Simulation summary

## Al3Ga3N4As2 (space group Pmm2, no. 25), +2% uniaxial strain along [010]
GGA-PBEsol results
density of states within about 0.4 eV of the Fermi energy: 0.137 states/eV per atom
ΔE vs. the undeformed cell: 1.432 meV atom⁻¹
uniaxial stress (tension positive): 1.773 GPa

## wurtzite AlP (space group P63mc, no. 186), +2% uniaxial strain along [1-100]
GW (G0W0 from PBE) results
calculated energy band gap: 2.6 eV
experiment: unstrained AlP (F-43m): band gap 2.45 eV (300 K)

## rock-salt InSe (space group Fm-3m)
PBE+D3(BJ) results
density of states within about 0.2 eV of the Fermi energy: 0.493 states/eV per atom
average vF: 8.489 10⁵ m/s
Voigt–Reuss–Hill shear modulus: 14.50 GPa
E_Hill: 40.08 GPa
total-energy difference E − E_P-6m2: 23.89 meV atom⁻¹

## Zn3Sr2As2O2 (space group I4/mmm, no. 139)
GGA-PBEsol results
V/N: 17 Å^3/atom

## Ni5PtFe6 (space group P4/mmm, no. 123), +1.6% uniaxial strain along [110]
GGA-PBE results
magnetization M: 1.7 μ_B/atom

## kalsilite (AlKSiO4) (space group P63, no. 173), -1% biaxial strain in the (0001) plane
GGA-PBEsol results
strain along the (0001) plane normal: 0.320 %

## SnSiC2 (space group P63mc), +1.5% uniaxial strain along [11-20], other dimensions held
GGA-PBEsol results
directionally averaged hole effective mass (harmonic mean): 0.493 m₀
ΔE vs. the undeformed cell: 2.812 meV atom⁻¹
uniaxial stress (tension positive): 4.830 GPa

## cubic Rh2CuO4, +1.5% uniaxial strain along [110], other dimensions held
PET-OMat-S (machine-learned potential) results
ΔE vs. the undeformed cell: 1.743 meV atom⁻¹
uniaxial stress (tension positive): 3.280 GPa

## tetragonal perovskite SnSrO3, +0.75% uniaxial strain along [001]
GGA-PBEsol results
cell parameter a: 5.657 Å
c-axis lattice parameter: 8.316 Å
density: 6.347 g/cm³
mean NN distance: 2.165 Å
shortest bond length from O to its first coordination sphere: 2.054 Å
longest O–X distance (X = first-shell neighbor): 2.079 Å
experiment: unstrained SnSrO3 (orthorhombic, Pnma): density 6.56 g/cm³ (powder, X-ray density)

## AlFe3H (space group Pm-3m, no. 221), -0.8% uniaxial strain along [110]
GGA-PBEsol results
density: 6.775 g/cm³
mean NN distance: 1.962 Å
shortest bond length from Al to its first coordination sphere: 2.550 Å
longest Al–X distance (X = first-shell neighbor): 2.573 Å
mean ε_trans: 0.301 %

## In2Ag2IClBr2 (space group P4mm, no. 99)
GGA-PBE results
V/N: 37 Å^3/atom

## FeCo2Se4 (space group C2/m)
SCAN results
magnetization M: 0.5 μ_B/atom

## In2CuTe4 (space group I-4, no. 82), +2% biaxial strain in the (100) plane
MACE-MPA-0 (machine-learned potential) results
ΔE vs. the undeformed cell: 2.103 meV atom⁻¹
half-trace of the in-plane stress tensor (compression negative): 0.500 GPa

## AlCu6Ge (space group Pmm2, no. 25)
PW91 results
density of states within about 0.2 eV of the Fermi energy: 0.278 states/eV per atom

## CuLiCl2 (space group R-3m, no. 166), at 12 GPa
MACE-MPA-0 (machine-learned potential) results
V/N: 14 Å^3/atom

## Na2O (space group Fm-3m, no. 225), +2.4% biaxial strain in the (110) plane, other dimensions held
GGA-PBEsol results
lowest optical phonon frequency at Γ (imaginary shown as negative): 220.3 cm-1
average high-frequency dielectric constant: 3.325
mean long-wavelength refractive index: 1.823